SrZnBiSb [I4/mmm] / PET-OMat-S (machine-learned potential) / energy of formation: -0.51 eV per atom
Mg2GeSiO6 [P21/c] / DFT-LDA (remark: doubtful: it includes the strain energy of another functional's geometry) / energy of formation: -2.78 eV per atom
Ru2RhPt [P4mm] / OFR2 (remark: doubtful: it includes the strain energy of another functional's geometry) / energy of formation: 0.00 eV per atom
Bi12SnO20 [I23] / HSE / energy of formation: -1.15 eV per atom
V3Se2S2 [Cm] / r²SCAN / energy of formation: -1.06 eV per atom
Zr3NiCu2Al3 [P-62m] / r²SCAN / energy of formation: -0.58 eV per atom
BaZn2AlSn [I4mm] / HSE (remark: doubtful: it includes the strain energy of another functional's geometry) / energy of formation: -0.36 eV per atom
Ba2Hf3O8 [C2/m] / MACE-MPA-0 (machine-learned potential) / energy of formation: -3.52 eV per atom